Calculated properties

Compound & Symmetry & System & Functional & Remark & Distance from the Sc atom to its nearest neighbour, Te (charge 0) [Å] & Displacement of the Sc atom from the lattice site (charge 0) [Å] \\
\hline
α-As2Te3 & C2/m & Sc on As's site, on the 4i site with 6 Te neighbours at a mean 2.87 Å & DD-RSH-CAM & this charge state isn't settled & 2.85 & 0.13 \\